First-principles data

Within GGA-PBEsol, Ti₂W₂Co₃PtSi₈ (C2/m) (remark: doubtful: the cell and its end members may not have kept one structure) is found to have an enthalpy of mixing ΔH_mix from the P2/m end members TiWPt₂Si₄ and TiWCo₂Si₄ of 7.565 meV/atom.